First-principles data

[ωB97M-V/SMD//B3LYP-D4 with no outer waters] [Pb(HSO₄)(H₂O)₅]⁺ cation in water, roughly octahedral, singlet, ligand bound by 1 sulfuryl O, protonated at sulfuryl O; ligand, in any protonation state: sulfate: intrinsic atomic orbital charge on Pb = 1.33 e, intrinsic atomic orbital charge on the hydrogen sulfate ligand = -0.89 e, mean intrinsic atomic orbital charge per water ligand = 0.11 e, intrinsic atomic orbital charge on the most positive H = 0.432 e